* amorphous Ga-Zn oxide (Ga:Zn = 1:5), Zn atom (bonded to 4 O; 3.00 Å from the defect) at an O vacancy (charge +2; the missing O was bonded to 4 Zn; nearest metals Zn at 2.1 Å, Zn at 2.4 Å, Zn at 2.6 Å, Zn at 3.0 Å and Ga at 3.2 Å): DFT-r2SCAN (remark: such values missed their lab check; a learned potential made the glass; includes a lasting rearrangement of the glass; the sign means little, as η is near 1) ⁶⁷Zn C_Q 23.5 MHz, η (EFG) 0.99
* diamond cubic Si, pair made of a substitutional Zn dopant and a substitutional Pt dopant (ZnSi–PtSi), charge 0, atom: Si with 1 Pt at 2.35 Å and 3 Si at 2.37 to 2.38 Å, 2.3 Å from the defect: HSE06 ΔSCF on r²SCAN geometries (remark: such values missed their lab check; one k-point can split like atoms by about 0.3 eV; the frozen core may make Si's shifts 10 to 20% too large) E_B(Si 2p) − E_B(Si 2p, perfect crystal) 0.29 eV
* the reactant complex of the gas-phase protolysis MoOF4 + CH3CH(CH3)OH → MoO(CH3CH(CH3)O)F3 + HF, singlet: ωB97M-V//ωB97X-D3(BJ) (remark: not checked against measurements) enthalpy at 298 K with respect to the infinitely separated reactants -81.7 kJ mol⁻¹
* adsorbed Zn(C2H5)F on Pt(111): detailed balance with unit sticking on rev-vdW-DF2 (remark: this method missed its lab check on binding energies) log10(k_des/s⁻¹) at 200 °C 4.4, log10(k_des/s⁻¹) at 300 °C 6.4, log10(k_des/s⁻¹) at 400 °C 7.7
* bulk CdTe (F-43m) in which 3.12% of the tellurium sites are occupied by antimony (impurity density 4.5×10²⁰ cm⁻³), periodic array of neutral dopants, at the undoped r2SCAN+rVV10 lattice: DFT-r2SCAN (remark: not checked against measurements) mean stress-free linear lattice strain -0.028 %, linear lattice dilation per unit dopant density -0.63 Å³, calculated band gap change due to dopant-induced lattice strain alone 0.003 eV
* the aqueous equilibrium [Mg(HSO4)(H2O)5]⁺ ⇌ [Mg(SO4)(H2O)5] + H⁺, ligand, in any protonation state: sulfate: r²SCAN-D4/SMD//B3LYP-D4 with 12 explicit outer waters (remark: the same calculation in ωB97M-V/SMD missed its lab check; the method's mean absolute error on like measurements is 2.6 log units) −log₁₀ K_a (T = 25 °C) -0.9
* TaCl5 adsorbed on Al-terminated Al3Ta(110) precovered with 4.3 I per nm², 1.4 nm² cell: rev-vdW-DF2 Bader charge on the adsorbate (net) -0.45 e, adsorption-induced work function change 0.15 eV, top harmonic vibrational frequency of the adsorbed species 376 cm-1
* bulk SiGe (F-43m) in which 3.12% of the germanium sites are occupied by vanadium (impurity density 7.3×10²⁰ cm⁻³), ordered alloy, periodic array of neutral dopants, at the undoped r2SCAN lattice, no spin-orbit coupling: TASK on r²SCAN geometries (remark: not checked against measurements) change in VBM energy due to doping, with the host atom cores as reference -0.061 eV, unfolded spectral weight of the valence band maximum 84 %, V contribution to the valence band maximum 11 %, valence band edge spin splitting (minority minus majority) 0.226 eV
* step HI* + O* → OH* + I* on Mo(110) with a preadsorbed O coverage of 10.7 nm⁻², 1.12 nm² cell: r²SCAN+rVV10//rev-vdW-DF2 (remark: not checked against measurements; the layer has a lower arrangement that the search missed) energy of reaction with all species adsorbed separately -1.39 eV
* homogeneous gas reaction in which WCl6 and AlH(CH3)2 swap ligands to yield WHCl5 and Al(CH3)2Cl: transition-state theory with Eckart tunneling on PW6B95-D3(BJ)//ωB97X-D3(BJ) (remark: not checked against measurements) log10 of the bimolecular rate constant in cm³/(molecule·s) at 400 °C (high-pressure limit) -15.1
* cubic CdTe, Ru substituting for Cd (RuCd), net spin 1 μB at charge +1 and 2 μB at charge 0, in a metastable form at charge 0: HISS (remark: a lower electronic state was found; such values missed their lab check) PL FWHM (0 K, electron capture, initial charge +1) 0.12 eV
* 4H-SiC(0001), with one H on each top Si atom, after replacing 9.2 H per nm² by Cl, reaction H(surface) + HCl(g) → Cl(surface) + H2(g), 0.98 nm² cell: RPBE//r²SCAN+rVV10 (remark: r2SCAN+rVV10 missed its lab check on metals; a rebuilt layer, which a real surface needn't reach; on the hexagonally stacked one of this polytype's two terraces) avg. reaction energy, zero to current coverage -0.23 eV, mean energy change of the reaction on going from 6.1 nm⁻² to this coverage 0.23 eV
* reaction Ni(acac)2* → Ni(CH3C(O)CC(CH3)O)(acac)* + H* on Al/Ni-terminated NiAl(110) precovered with 11.0 H per nm², 1.64 nm² cell, acac: acetylacetonate: harmonic transition-state theory on optB88-vdW//rev-vdW-DF2 (remark: the same calculation in rev-vdW-DF2 missed its lab check on clean surfaces' barriers; may be too fast, as any rise to the separated fragments isn't counted) log10 k_f(200 °C) in s⁻¹ -11.8, log10 k_f(300 °C) in s⁻¹ -7.6, log10 k_f(400 °C) in s⁻¹ -4.7, common logarithm of the reaction probability per surface collision from the gas phase at 300 °C, layer blocking not included -8.7
* the reaction Hf(MeCp)2(CH3)* → Hf(MeCp)(CH3)* + (MeCp)* on Hf/N-terminated HfN(100): RPBE//rev-vdW-DF2 (remark: this method puts whole depositions too far uphill) energy of reaction with all species adsorbed separately -0.94 eV
* Zn_Ti substitutional defect at the (113) twin boundary in C54-type TiSi2, substituting for Ti 2.0 Å from the boundary plane, one solute atom per 0.72 nm², with a the shortest axis and c the longest: DFT-r2SCAN (remark: not checked against measurements) segregation energy from substitutional solution in the TiSi2 bulk (negative when the solute is bound) -0.71 eV
* homogeneous gas reaction in which HfF4 and BBr3 swap ligands to yield HfBrF3 and BBr2F: PBE0-D3(BJ)//ωB97X-D3(BJ) (remark: not checked against measurements; part of the path wasn't followed, so the barrier may be higher) activation enthalpy ΔH‡ at 298 K relative to separated reactants (singlet pathway) -4.9 kJ mol⁻¹